YMn2Ru4Si2 (space group I4/mmm, tetragonal) / r2SCAN / largest atomic moment 3.05 μB / magnetisation 0.00 T / size of the spin polarisation at Fermi level 0.0 % / lead of parallel spins over the best other order -31.4 meV per magnetic atom
FeCrF6 (space group P21/c, monoclinic) / r²SCAN+U / volume 12.1 Å³/atom
chalcopyrite ZnGeAs2 / HSE06 / net moment 0.00 μB/atom
RbNi2S3 (space group R-3m, rhombohedral) / r2SCAN / volume 21.3 Å³/atom
Ni2ZnGeSi (space group P3m1, trigonal) / r2SCAN / energy of formation -0.28 eV/atom
RbBeAuS2 (space group Cmme) / HSEsol / calculated least direct gap 1.98 eV / calculated band gap with spin-orbit coupling 1.71 eV / density 5.25 g/cm³ / energy above competing phases 33 meV/atom
CsBaAlF6 (space group P3m1, trigonal) / HSE06 / calculated band gap 8.65 eV
SiC2F5 (space group P-1, triclinic) / r²SCAN+rVV10 / volume 13.8 Å³/atom